{"compound": "α-cristobalite SiO2(101) with a single-silanol density of 4.9 nm⁻²", "system": "band of the torsion of OH bonded to Si (mixed with the bend of OH bonded to Hf; one mode per cell) at the reacting site after the step O-Hf(C5H5)(OH)2* + H2O → O-Hf(OH)3* + CpH (earlier: HfCp(NMe2)3 binds at O-H and loses NMe2 as HNMe2, then H2O replaces the grafted group's NMe2 with OH, releasing HNMe2 (twice)), 1.6 nm² cell", "method": "rev-vdW-DF2", "remark": "such values missed their lab check in r2SCAN+rVV10; the product may have lower forms", "ν̃_harm [cm^-1]": 910}